DFT results

[MACE-MPA-0 (machine-learned potential)] (11-20)-oriented WC-type molybdenum monocarbide surface, 5.8 Å film: surface energy γ = 3.06 J m-2